DFT results

Crystal, Space group, System, Theory, Remark, Result, measured
ordered Ga0.5Al0.5N, R3m, -, PBE, -, bulk modulus 183 GPa, -
In3PAsN, Pm, -, PBE, -, formation energy 0.01 eV per atom, -
RuFe2Co, P4/mmm, -, PBE, -, net spin moment 2.03 μB/atom, -
BaPbHf2O6, Cm, -, HSE06@PBE, -, theoretical bandgap energy 5.13 eV, -
STO, Amm2, -, LDA, doubtful, theoretical lowest direct band-gap energy E_dir 2.175 eV, SrTiO3 (Pm-3m): smallest direct gap = 3.74 eV (photoelectrolysis quantum efficiency)
ordered Sn0.5Si0.5O2, P-42_1m, -, rigid-ion Morse (force field), -, elastic constant C44 95.30 GPa, -
Na2LiScCl6, Fm-3m, -, PET-OMat-S (machine-learned potential), -, formation energy -2.01 eV per atom, -
MgMnGe, P4/nmm, -1.5% uniaxial strain along [001], LAK, -, theoretical bandgap energy 0.00 eV, -
germanium, Ia-3, -, PET-MAD-S 1.6 (machine-learned potential), -, Voigt–Reuss–Hill shear modulus 41.46 GPa; Young's modulus (Voigt–Reuss–Hill average) 101.2 GPa; relative energy ΔE vs. the lonsdaleite-type polymorph 149.2 meV/atom; νH 0.220; Vickers hardness (empirical model) 6.260 GPa; polycrystalline longitudinal sound velocity 4.505 km s⁻¹, "Ge (Fd-3m): shear modulus = 54.5 GPa (isotropic aggregate from single-crystal elastic constants), Young's modulus = 133 GPa (single crystal, 298 K, whisker, along its axis), microindentation hardness = 7.644 GPa, longitudinal speed of sound = 5400 m/s, or 5.4 km/s (low frequency); Ge (diamond, Fd-3m): Poisson's ratio = 0.27 (300 K)"
In2GeSiO7, Cm, "(001)-plane biaxial strain: +2.4%, cell clamped out of plane", PBEsol, -, average nearest-neighbor distance ⟨dNN⟩ 1.781 Å; smallest first-neighbour distance of oxygen 1.625 Å; longest O–neighbour distance in the first coordination sphere 1.773 Å, -
Li3WBr6, Fm-3m, -, PBEsol, -, volumetric mass density 4.285 g cm⁻³; average nearest-neighbor distance ⟨dNN⟩ 2.739 Å; lattice constant a 10.20 Å; mean distance between the bromine site and the 2 closest atoms 2.549 Å, -
CsCl-type NbRu, -, -, PBEsol, -, density of states within about 0.2 eV of the Fermi energy 1.532 states/eV per atom; Fermi-surface average of vF 3.449 10⁵ m/s, -